Relaxed structures from a DFT study of Ca on Al's site at the threading mixed (a+c) dislocation in AlN (P63mc)

They can include metastable forms and reference structures, such as a clean host or a free molecule. Learned potentials proposed many of the starting structures, and made any amorphous part.

The defect in the dipole's cell (Al335CaN336, net moment 1 μB), relaxed in r2SCAN:
672
Lattice="18.421 -18.8895 1.8583 18.7425 18.8895 -2.6399 0 0 9.9566" pbc="T T T"
N 21.323 8.979 -1.514
N 16.712 11.723 -1.471
N 22.891 11.659 -1.541
Al 27.503 7.27 -1.373
N 19.831 11.691 -1.424
N 15.3 14.471 -1.373
Al 25.938 9.876 -1.257
N 18.458 14.409 -1.254
N 21.545 14.376 -1.284
Al 13.502 9.922 -1.14
Al 26.115 4.593 -0.978
Al 15.121 7.191 -0.99
Al 24.456 7.215 -1.046
Al 22.88 9.876 -0.988
Al 24.454 12.533 -1.017
N 17.295 17.14 -0.982
N 20.373 17.096 -0.985
Al 18.275 7.205 -0.873
Al 21.385 7.2 -0.891
Al 16.662 9.903 -0.936
Al 19.793 9.89 -0.884
Al 15.141 12.627 -0.933
Al 16.852 4.51 -0.786
Al 23.072 4.519 -0.81
Al 18.298 12.59 -0.796
Al 21.401 12.57 -0.821
Al 31.559 0.9 -0.684
Al 34.497 0.98 -0.659
Al 27.94 1.985 -0.748
Al 19.983 4.515 -0.75
Al 18.699 1.82 -0.563
Al 21.791 1.819 -0.576
Al 24.877 1.849 -0.635
Al 16.944 15.32 -0.611
Al 20.054 15.281 -0.583
Al 29.566 -0.595 -0.502
N 32.037 4.855 -0.495
Al 23.597 -0.882 -0.354
Al 26.659 -0.818 -0.354
Al 18.886 18.006 -0.288
Al 33.437 3.781 -0.178
Al 25.463 -3.579 -0.085
Al 9.436 0.454 -0.066
N 30.384 -4.313 -0.002
N 7.088 4.408 -0.016
Al 28.644 -3.501 0.143
Al 6.54 0.779 0.053
Al 3.48 0.867 0.052
Ca 30.711 3.152 0.07
Al 27.189 -6.27 0.206
Al 13.182 -3.666 0.232
N 8.835 7.087 0.31
Al 5.418 3.535 0.383
N 10.374 4.26 0.487
N 27.466 7.253 0.502
N 10.409 9.897 0.472
Al 30.358 -6.155 0.563
N 8.709 -4.648 0.628
Al 8.613 3.427 0.603
N 25.899 9.893 0.625
Al 11.767 -6.346 0.702
Al 7.189 6.199 0.702
N 11.97 7.1 0.663
N 7.167 -7.259 0.796
N 29.145 4.621 0.754
N 24.445 7.207 0.842
N 13.526 9.923 0.776
N 32.651 -1.646 0.906
N 26.108 4.548 0.898
N 15.137 7.178 0.922
N 22.859 9.887 0.904
N 24.405 12.568 0.869
Al 10.26 -8.986 0.982
Al 10.264 -3.854 0.988
N 13.689 4.403 0.973
Al 29.064 6.473 0.976
N 18.286 7.198 1.031
N 21.387 7.196 1.005
N 16.672 9.906 0.971
N 19.787 9.898 1.015
N 15.158 12.645 0.974
Al 32.229 -3.46 1.112
N 27.97 1.903 1.136
N 16.873 4.489 1.122
N 23.08 4.504 1.083
Al 10.362 6.112 1.05
Al 27.477 9.027 1.053
N 18.285 12.611 1.107
N 21.37 12.595 1.075
Al 8.739 -6.394 1.202
N 5.809 -4.567 1.164
N 34.494 1.012 1.242
N 31.438 1.207 1.243
N 20 4.501 1.15
Al 11.94 8.954 1.208
N 12.507 1.609 1.335
N 15.619 1.762 1.323
N 18.721 1.801 1.339
N 21.815 1.801 1.325
N 24.901 1.82 1.267
N 16.9 15.347 1.294
N 20.004 15.316 1.318
N 29.568 -0.68 1.364
Al 13.564 6.248 1.428
Al 26.017 6.342 1.361
Al 24.419 8.988 1.392
Al 13.521 11.758 1.371
N 7.784 -1.959 1.499
N 20.541 -0.905 1.549
N 23.621 -0.902 1.546
N 26.678 -0.857 1.545
Al 12.169 3.435 1.55
Al 27.651 3.682 1.494
Al 15.084 9.006 1.469
Al 22.909 11.655 1.546
N 4.711 -1.832 1.6
N 11.323 -1.323 1.635
N 14.363 -0.988 1.638
N 17.454 -0.912 1.577
Al 34.255 -0.823 1.598
Al 16.728 6.307 1.609
Al 22.952 6.305 1.573
Al 18.232 9.002 1.592
Al 21.342 8.987 1.568
Al 16.698 11.707 1.598
N 18.838 18.047 1.61
N 22.313 -14.391 1.7
N 19.205 -14.339 1.699
Al 7.37 -3.738 1.725
Al 15.336 3.58 1.728
Al 24.65 3.633 1.689
N 33.279 3.759 1.702
Al 19.858 6.307 1.652
Al 19.828 11.682 1.655
Al 15.264 14.429 1.69
N 16.193 -14.258 1.808
N 19.259 -3.606 1.761
N 22.358 -3.62 1.75
N 25.488 -3.608 1.825
Al 31.33 -0.623 1.82
N 9.41 0.485 1.796
Al 18.472 3.613 1.791
Al 21.576 3.611 1.778
Al 18.433 14.385 1.82
Al 21.53 14.356 1.799
Al 18.826 -17.983 1.926
N 20.925 -11.687 1.857
N 24.073 -11.744 1.929
N 17.834 -11.632 1.933
N 19.433 -8.985 1.944
N 22.549 -9.025 1.934
N 20.947 -6.315 1.879
N 24.071 -6.331 1.929
N 16.186 -3.621 1.864
N 6.548 0.82 1.942
Al 26.487 0.971 1.929
Al 29.528 1.161 1.907
N 17.855 -6.291 1.954
Al 4.377 -3.64 1.977
N 28.663 -3.532 2.042
Al 14.136 0.839 2.016
N 3.497 0.897 1.951
Al 17.212 0.902 2.002
Al 20.302 0.908 1.994
Al 23.394 0.915 1.97
Al 33.018 1.95 2.009
N 30.066 4.096 1.999
N 25.694 -9.044 2.066
N 16.356 -8.944 2.102
N 27.217 -6.291 2.116
N 13.156 -3.743 2.098
Al 17.269 17.113 2.099
Al 20.346 17.071 2.091
Al 20.72 -15.298 2.196
N 14.787 -11.53 2.171
N 14.786 -6.316 2.174
Al 19.032 -1.797 2.22
Al 22.115 -1.803 2.204
Al 25.2 -1.78 2.226
Al 28.278 -1.704 2.242
Al 11.171 0.526 2.182
Al 17.664 -15.258 2.257
Al 15.959 -1.813 2.287
Al 9.486 -1.491 2.339
Al 6.33 -1.015 2.277
Al 3.225 -0.924 2.327
N 5.435 3.572 2.29
Al 19.361 -12.58 2.422
Al 22.463 -12.621 2.415
N 13.27 -8.93 2.427
Al 20.825 -4.507 2.386
Al 23.942 -4.509 2.419
Al 12.907 -1.954 2.395
Al 20.979 -9.905 2.501
Al 19.409 -7.195 2.518
Al 22.509 -7.218 2.5
N 30.409 -6.165 2.486
Al 17.752 -4.493 2.454
N 8.623 3.432 2.492
Al 31.791 4.701 2.521
Al 16.302 -12.513 2.57
N 11.716 -11.542 2.636
Al 17.898 -9.868 2.59
Al 24.1 -9.941 2.558
Al 25.646 -7.216 2.616
N 11.712 -6.314 2.58
Al 14.725 -4.531 2.65
Al 27.112 -4.451 2.579
Al 2.01 1.8 2.644
N 7.216 6.219 2.612
Al 16.354 -7.177 2.679
Al 8.183 1.59 2.651
Al 5.096 1.742 2.65
Al 27.245 -9.962 2.76
Al 14.851 -9.807 2.843
N 10.136 -3.638 2.761
N 28.938 6.477 2.84
N 8.851 8.919 2.819
Al 13.31 -12.419 2.943
N 10.201 -8.963 2.859
Al 28.8 -7.144 2.879
N 27.411 9.025 2.937
Al 13.299 -7.172 2.998
N 32.161 -3.469 2.984
Al 7.087 4.369 3.047
N 10.418 6.115 2.973
N 8.681 -6.341 3.08
Al 11.7 -4.527 3.096
Al 30.426 -4.335 3.089
N 11.975 8.943 3.124
Al 11.796 -9.809 3.249
N 27.526 3.659 3.34
N 13.591 6.234 3.338
N 25.947 6.317 3.25
N 24.376 8.973 3.282
N 13.547 11.764 3.288
Al 10.26 -7.218 3.45
N 12.149 3.447 3.441
Al 8.803 7.075 3.37
N 15.101 9.003 3.379
N 22.89 11.66 3.437
N 34.209 -0.773 3.492
Al 29.024 4.73 3.491
N 16.724 6.293 3.514
N 22.905 6.28 3.468
N 18.231 8.999 3.494
N 21.321 8.98 3.464
Al 10.38 9.891 3.534
N 16.716 11.718 3.505
N 7.27 -3.653 3.591
N 15.314 3.561 3.634
N 24.573 3.594 3.583
Al 10.422 4.289 3.573
N 19.833 6.29 3.552
Al 27.47 7.301 3.625
N 19.831 11.691 3.554
N 15.308 14.456 3.601
Al 8.827 -4.606 3.746
N 31.287 -0.555 3.683
N 18.437 3.588 3.695
N 21.525 3.579 3.678
Al 11.951 7.111 3.724
Al 25.929 9.886 3.724
N 18.457 14.41 3.725
N 21.544 14.377 3.694
N 18.837 -17.951 3.828
N 26.443 0.942 3.833
N 29.482 1.241 3.761
Al 13.502 9.919 3.838
Al 7.217 -7.244 3.892
N 4.311 -3.596 3.869
N 14.109 0.805 3.912
N 17.177 0.87 3.901
N 20.258 0.875 3.895
N 23.345 0.877 3.871
N 32.983 2.03 3.887
Al 24.444 7.216 3.931
Al 32.634 -1.672 4.008
Al 13.665 4.446 4.034
Al 26.081 4.583 4.011
Al 15.12 7.19 3.988
Al 16.663 9.901 4.042
Al 22.876 9.877 3.991
Al 24.451 12.536 3.961
Al 15.146 12.619 4.041
N 17.288 17.142 4.003
N 20.372 17.095 3.994
N 20.72 -15.27 4.1
N 18.992 -1.83 4.119
N 22.078 -1.836 4.105
N 25.169 -1.816 4.126
N 28.245 -1.739 4.129
N 11.152 0.559 4.057
Al 18.273 7.205 4.105
Al 21.38 7.201 4.087
Al 19.792 9.89 4.094
N 17.617 -15.228 4.157
N 15.918 -1.851 4.183
N 9.427 -1.381 4.243
N 6.272 -0.961 4.18
N 3.17 -0.879 4.227
Al 16.85 4.51 4.192
Al 19.977 4.516 4.229
Al 23.053 4.521 4.171
Al 18.297 12.59 4.181
Al 21.4 12.571 4.157
N 19.352 -12.562 4.32
N 22.472 -12.598 4.318
Al 5.823 -4.589 4.261
N 17.709 -4.521 4.348
N 20.796 -4.529 4.286
N 23.927 -4.53 4.326
N 12.886 -2.008 4.274
Al 34.459 0.985 4.327
Al 24.862 1.847 4.346
Al 27.911 2.026 4.271
N 20.972 -9.897 4.401
N 19.384 -7.204 4.415
N 22.501 -7.225 4.404
Al 31.338 1.301 4.41
Al 12.506 1.676 4.405
Al 15.601 1.794 4.398
Al 18.697 1.82 4.415
Al 21.786 1.818 4.402
N 31.75 4.722 4.441
Al 16.939 15.32 4.366
Al 20.053 15.281 4.395
N 16.269 -12.511 4.463
N 17.872 -9.866 4.484
N 24.111 -9.934 4.466
N 25.657 -7.225 4.528
N 14.664 -4.564 4.533
N 27.114 -4.476 4.494
Al 29.572 -0.54 4.476
N 8.133 1.652 4.542
N 1.964 1.842 4.543
N 5.055 1.788 4.549
Al 17.351 -17.044 4.551
N 16.308 -7.192 4.568
Al 7.732 -2.035 4.598
Al 20.519 -0.889 4.627
Al 23.599 -0.884 4.624
Al 26.665 -0.823 4.622
N 14.803 -9.819 4.73
Al 4.68 -1.864 4.678
Al 11.293 -1.203 4.731
Al 14.349 -0.945 4.715
Al 17.437 -0.889 4.655
Al 33.298 3.737 4.735
Al 18.884 18.007 4.688
Al 19.207 -14.373 4.783
Al 22.323 -14.42 4.775
N 13.225 -12.399 4.822
N 28.831 -7.161 4.797
Al 19.244 -3.592 4.84
Al 22.336 -3.605 4.824
Al 16.137 -14.31 4.92
Al 20.93 -11.703 4.934
N 13.241 -7.195 4.881
Al 16.184 -3.595 4.95
Al 25.463 -3.581 4.897
Al 9.435 0.453 4.912
Al 24.064 -11.757 4.998
Al 17.845 -11.661 5.016
Al 19.437 -8.99 5.025
Al 22.54 -9.024 5.008
Al 17.857 -6.284 5.039
Al 20.937 -6.307 4.956
Al 24.051 -6.318 5.002
N 11.616 -4.605 4.965
N 30.389 -4.323 4.982
Al 6.538 0.779 5.031
Al 3.476 0.869 5.031
N 7.084 4.408 4.962
N 11.736 -9.814 5.129
Al 25.672 -9.043 5.134
Al 28.649 -3.496 5.121
Al 16.374 -8.957 5.196
Al 27.19 -6.271 5.186
Al 13.182 -3.666 5.21
Al 14.811 -11.595 5.277
N 10.199 -7.243 5.328
Al 14.808 -6.297 5.269
N 8.833 7.087 5.288
Al 5.413 3.536 5.36
N 28.961 4.726 5.353
Al 13.316 -8.943 5.52
Al 30.358 -6.162 5.543
N 10.372 4.26 5.464
N 27.434 7.296 5.499
N 10.408 9.897 5.45
N 8.709 -4.645 5.606
Al 8.611 3.427 5.58
Al 30.51 3.804 5.613
N 11.969 7.099 5.642
N 25.892 9.906 5.608
Al 11.765 -6.343 5.681
Al 7.187 6.199 5.68
Al 11.787 -11.543 5.765
N 7.163 -7.253 5.773
N 24.428 7.215 5.818
N 13.525 9.92 5.755
N 24.402 12.574 5.848
N 32.65 -1.676 5.894
N 26.088 4.561 5.898
Al 29.03 6.465 5.88
N 15.136 7.177 5.901
N 16.674 9.901 5.949
N 22.854 9.891 5.883
Al 10.249 -8.98 5.956
Al 10.264 -3.851 5.967
N 13.688 4.402 5.951
Al 10.361 6.111 6.029
N 18.284 7.197 6.009
N 21.381 7.197 5.984
Al 27.471 9.051 6.043
N 19.786 9.897 5.994
N 15.165 12.625 5.95
N 5.808 -4.565 6.142
Al 32.231 -3.486 6.065
N 16.871 4.488 6.1
N 19.996 4.501 6.13
N 23.07 4.507 6.065
N 18.285 12.608 6.085
N 21.368 12.596 6.053
Al 8.736 -6.39 6.18
N 34.502 1.022 6.231
N 24.892 1.824 6.244
N 27.973 1.977 6.174
Al 11.939 8.954 6.186
N 29.536 -0.567 6.344
N 31.506 1.185 6.321
N 12.507 1.609 6.314
N 15.618 1.762 6.302
N 18.72 1.8 6.318
N 21.812 1.801 6.303
Al 25.999 6.362 6.336
Al 13.522 11.754 6.349
N 16.899 15.341 6.273
N 20.004 15.315 6.296
N 17.301 -17.001 6.446
Al 13.563 6.247 6.406
Al 15.083 9.005 6.447
Al 24.414 8.994 6.37
N 7.784 -1.958 6.477
N 20.54 -0.906 6.528
N 23.618 -0.902 6.523
N 26.668 -0.846 6.513
Al 12.169 3.435 6.528
Al 27.687 3.78 6.452
Al 21.34 8.988 6.547
Al 22.907 11.657 6.525
N 4.71 -1.832 6.578
N 11.323 -1.324 6.613
N 14.363 -0.988 6.616
N 17.454 -0.913 6.556
Al 34.243 -0.81 6.573
N 33.341 3.794 6.631
Al 16.727 6.306 6.588
Al 19.856 6.306 6.631
Al 22.945 6.307 6.554
Al 18.232 8.999 6.571
Al 16.702 11.698 6.577
Al 19.828 11.681 6.633
N 18.837 18.046 6.588
N 22.303 -14.392 6.678
N 19.175 -14.341 6.678
Al 7.368 -3.737 6.704
N 19.258 -3.609 6.74
N 22.357 -3.621 6.729
Al 31.307 -0.64 6.731
Al 15.335 3.58 6.706
Al 24.641 3.633 6.665
Al 15.275 14.396 6.666
N 16.103 -14.267 6.799
N 20.918 -11.69 6.835
N 16.185 -3.622 6.843
N 25.488 -3.602 6.805
N 9.411 0.485 6.774
Al 18.47 3.612 6.77
Al 21.572 3.61 6.758
Al 18.435 14.382 6.798
Al 21.53 14.356 6.777
Al 18.816 -17.979 6.906
N 24.071 -11.745 6.907
N 17.817 -11.641 6.909
N 19.428 -8.989 6.922
N 22.547 -9.025 6.912
N 17.851 -6.297 6.933
N 20.946 -6.317 6.857
N 24.071 -6.33 6.907
N 6.549 0.82 6.92
N 3.499 0.896 6.929
Al 23.394 0.915 6.947
Al 26.498 0.987 6.88
Al 29.658 1.359 6.914
N 25.694 -9.042 7.045
Al 4.377 -3.639 6.955
N 28.672 -3.503 7.016
Al 14.135 0.838 6.995
Al 17.212 0.901 6.98
Al 20.301 0.907 6.972
Al 33.033 1.999 6.98
N 16.345 -8.96 7.084
N 27.22 -6.282 7.095
N 13.157 -3.743 7.076
Al 17.271 17.109 7.072
Al 20.346 17.069 7.068
Al 17.614 -15.254 7.228
Al 20.703 -15.296 7.172
N 14.755 -11.579 7.159
N 14.786 -6.318 7.153
Al 19.031 -1.798 7.198
Al 22.114 -1.803 7.182
Al 25.2 -1.772 7.202
Al 28.281 -1.658 7.192
Al 11.171 0.526 7.16
Al 15.959 -1.815 7.265
Al 9.485 -1.489 7.317
Al 6.33 -1.014 7.256
Al 3.224 -0.924 7.305
N 5.438 3.571 7.267
Al 19.351 -12.582 7.399
Al 22.458 -12.622 7.393
N 13.268 -8.933 7.402
Al 17.75 -4.497 7.432
Al 20.825 -4.508 7.364
Al 23.944 -4.507 7.397
Al 12.906 -1.955 7.374
Al 20.976 -9.906 7.479
Al 24.1 -9.94 7.536
Al 19.408 -7.198 7.497
Al 22.509 -7.218 7.478
N 30.408 -6.168 7.465
N 8.624 3.432 7.47
N 30.442 3.729 7.474
Al 16.29 -12.529 7.558
N 11.713 -11.526 7.628
Al 17.893 -9.875 7.569
Al 25.648 -7.211 7.593
N 11.714 -6.314 7.559
Al 14.726 -4.533 7.628
Al 27.121 -4.435 7.552
Al 8.183 1.59 7.629
Al 5.097 1.742 7.628
Al 2.014 1.801 7.62
N 7.217 6.219 7.59
Al 27.244 -9.962 7.739
Al 16.349 -7.187 7.657
N 10.137 -3.638 7.74
Al 31.993 4.696 7.664
Al 14.835 -9.831 7.819
N 10.198 -8.958 7.837
N 28.977 6.41 7.78
N 8.852 8.92 7.797
Al 13.264 -12.464 7.897
Al 28.799 -7.143 7.858
N 32.185 -3.524 7.946
N 27.429 9.009 7.925
Al 13.3 -7.176 7.976
Al 7.088 4.369 8.025
N 10.419 6.115 7.951
N 8.68 -6.338 8.058
Al 11.701 -4.528 8.074
Al 30.432 -4.337 8.064
N 11.975 8.944 8.103
Al 11.793 -9.801 8.234
N 25.958 6.322 8.222
N 13.592 6.234 8.316
Al 8.804 7.075 8.349
N 24.38 8.971 8.259
N 13.547 11.768 8.266
Al 10.26 -7.214 8.426
N 12.149 3.447 8.42
N 27.661 3.738 8.391
Al 29.205 4.715 8.445
N 22.914 6.281 8.449
N 15.101 9.005 8.358
N 34.196 -0.784 8.471
N 16.725 6.294 8.493
N 19.836 6.29 8.531
N 18.231 9 8.474
Al 10.38 9.892 8.513
N 7.27 -3.652 8.57
N 31.251 -0.769 8.603
N 15.315 3.561 8.613
N 24.608 3.596 8.557
Al 10.423 4.29 8.552
Al 8.827 -4.604 8.724
N 18.441 3.588 8.674
N 21.537 3.581 8.657
Al 11.951 7.111 8.702
N 18.845 -17.953 8.806
N 4.309 -3.595 8.847
N 26.458 0.95 8.783
N 29.618 1.249 8.826
Al 7.213 -7.234 8.873
Al 32.661 -1.794 8.944
N 14.109 0.805 8.89
N 17.178 0.87 8.88
N 20.262 0.876 8.874
N 23.354 0.882 8.85
N 32.989 2.03 8.89
N 11.152 0.559 9.035
Al 13.666 4.447 9.012
N 20.729 -15.27 9.075
N 17.646 -15.227 9.124
N 18.992 -1.829 9.097
N 22.077 -1.833 9.083
N 25.166 -1.809 9.105
N 28.217 -1.732 9.087
Al 5.821 -4.586 9.241
N 15.918 -1.851 9.161
N 9.427 -1.381 9.221
N 6.271 -0.96 9.158
N 3.169 -0.879 9.205
N 19.358 -12.559 9.297
N 22.474 -12.597 9.295
N 17.71 -4.521 9.326
N 20.797 -4.527 9.264
N 23.928 -4.528 9.304
N 12.886 -2.009 9.252
N 16.286 -12.5 9.445
N 20.974 -9.895 9.379
N 24.112 -9.933 9.444
N 19.385 -7.203 9.393
N 22.501 -7.223 9.382
Al 12.507 1.676 9.384
Al 15.602 1.794 9.376
Al 17.361 -17.04 9.518
N 17.877 -9.862 9.461
N 16.309 -7.191 9.545
N 25.657 -7.224 9.506
N 14.664 -4.565 9.512
N 27.113 -4.474 9.468
N 8.133 1.653 9.52
N 1.97 1.842 9.521
N 5.057 1.788 9.528
Al 7.731 -2.033 9.577
Al 17.437 -0.889 9.633
Al 20.519 -0.888 9.605
N 14.804 -9.819 9.7
Al 4.68 -1.864 9.656
Al 11.293 -1.204 9.71
Al 14.349 -0.945 9.693
Al 19.224 -14.371 9.757
Al 22.328 -14.419 9.752
N 13.241 -12.43 9.763
N 28.832 -7.159 9.777
Al 19.244 -3.591 9.818
Al 22.336 -3.603 9.802
Al 16.185 -14.305 9.873
Al 20.934 -11.701 9.913
N 13.242 -7.199 9.859
Al 20.938 -6.305 9.935
N 11.617 -4.607 9.943
Al 16.184 -3.595 9.928
Al 24.066 -11.756 9.976
Al 17.857 -11.654 9.998
Al 19.44 -8.987 10.004
Al 22.541 -9.023 9.986
Al 17.858 -6.283 10.017
Al 24.052 -6.316 9.979
N 11.743 -9.826 10.112
Al 25.672 -9.042 10.112
Al 14.815 -11.594 10.245
Al 16.375 -8.956 10.171
Al 14.808 -6.298 10.247
N 10.201 -7.249 10.305
Al 13.321 -8.947 10.501
Al 11.816 -11.569 10.717
N 17.318 -16.997 11.419
